Simulation summary

compound; space group; case; functional; remark; Si-29 contact hyperfine constant [MHz]; ²⁹Si anisotropic HFCC A_aniso (A∥ = A_iso + 2A_aniso) [MHz]
elemental silicon; -; interstitial Os, charge +1, spin 1/2, about D2d symmetry, nucleus: Si with 4 Si at 2.36 to 2.38 Å and 1 Os at 2.75 Å, 2.75 Å from the atom with the most spin, mean of 2 alike; hybrid DFT (HSE06); "sensitive to the k-mesh; rough, as it's sensitive to the k-mesh; the isotropic part lacks core polarization"; 5.31; -1.11
4H-SiC; P63mc; B on Si's site, 4H polytype, charge 0, spin 1/2, on the hexagonal site of Si, about Cs symmetry, nucleus: Si with 4 C at 1.86 to 1.89 Å, 1.86 Å from the atom with the most spin, mean of 2 alike; hybrid DFT (HSE06); the isotropic part lacks core polarization; 27.4; 0.72